Simulation summary

crystal & symmetry & method & remark & result \\
\hline
Y2ZnAl2 & P4/mbm & DFT-r2SCAN & - & yttrium electric field gradient (V$_{zz}$) -6.39 ×10²¹ V/m²; EFG asymmetry (Y) 0.34; zinc electric field gradient (V$_{zz}$) -0.59 ×10²¹ V/m²; EFG asymmetry (Zn) 0.00; absolute value of the nuclear quadrupole coupling constant of zinc 1.74 MHz; highest-frequency Zn NQR line 0.522 MHz \\
Hf$_6$Sn$_2$B & P-62m, no. 189 & DFT-r2SCAN & - & L* (CIELAB colour) 79; colour parameter a* -3; CIELAB b* 11; metric chroma C*$_{ab}$ 12 \\
BaGa$_2$Ge$_2$ & P-3m1, no. 164 & DFT-r2SCAN & - & L* (CIELAB colour) 73; colour parameter a* -1; CIELAB b* -8; metric chroma C*$_{ab}$ 8 \\
ZrPd$_5$Pt$_6$ & Immm, no. 71 & DFT-r2SCAN & - & mean Zr Bader volume 11.3 Å³; mean Pd Bader volume 14.5 Å³; mean Pt Bader volume 17.0 Å³ \\
Sr2B2S5 & P1 & r2SCAN+rVV10 & - & effective hole mass 3° away from the [011] direction 0.52 m_0; effective hole mass 20° away from the [110] direction 2.0 m_0; hole eff. mass (28° from bc-plane normal) 4.8 m_0 \\
KGaS2 & C2/c & DFT-r2SCAN & - & mean K Bader volume 21.4 Å³; mean Ga Bader volume 12.4 Å³; mean S Bader volume 32.9 Å³ \\
Dy$_2$CdGe$_2$ & P4/mbm, no. 127 & DFT-r2SCAN & 4f levels left out & calculated bandgap energy 0.00 eV \\
MnPaReO$_6$ & P-31c, no. 163 & r2SCAN+U & - & electron density-of-states effective mass 5.5 m_0; effective conduction band density of states (300 K) 3.2e+20 cm^-3; energy offset of the next same-spin conduction band 0.01 eV; separation between the spin-up and spin-down conduction band minima 0.29 eV; m$_h$* 7.8 m_0; m$_h$* (DOS) 5.8 m_0 \\
SrPdP$_2$O$_7$ & Imma, no. 74 & DFT-r2SCAN & - & hole effective mass along the a axis 0.33 m_0 \\
GaCrSe$_3$ & P2$_1$/m, no. 11 & r2SCAN+rVV10 & - & nearest-neighbour Ga–Se distance 2.34 Å; nearest-neighbour Cr–Se distance 2.53 Å \\
Dy3Os & Pnma & DFT-r2SCAN & - & nearest-neighbour Dy–Os distance 2.72 Å \\
MgMnPdPt & I-4m2 & DFT-r2SCAN & - & d ln μ/d ln V of the magnetic moment μ 0.33; B 137 GPa \\
Fe2Co2NiIrAl2 & #115 & DFT-r2SCAN & - & net magnetization 1.31 μB/atom \\
Sr$_4$Pt$_2$Ga$_3$ & C2/m, no. 12 & DFT-r2SCAN & - & reflectivity (450 nm) 47 %; reflectivity (550 nm) 56 %; reflectivity (633 nm) 62 %; reflectivity (650 nm) 62 % \\
TaFe$_4$Ni & F-43m, no. 216 & DFT-r2SCAN & - & unscreened plasma frequency 3.05 eV; v$_F$,rms 3.17 ×10⁵ m/s; product of resistivity and mean free path 21.0 ×10⁻¹⁶ Ω m²; transport spin polarization 55 % \\
Sc$_3$Ag$_2$Zn$_4$ & C2/m, no. 12 & DFT-r2SCAN & - & Sc 3d PDOS per atom integrated over occupied states 2.1; DOS-weighted average of E − E$_F$ over occupied Sc 3d states -1.70 eV; Ag 4d PDOS per atom integrated over occupied states 9.8; DOS-weighted average of E − E$_F$ over occupied Ag 4d states -5.31 eV; Zn 3d PDOS per atom integrated over occupied states 10; DOS-weighted average of E − E$_F$ over occupied Zn 3d states -7.34 eV \\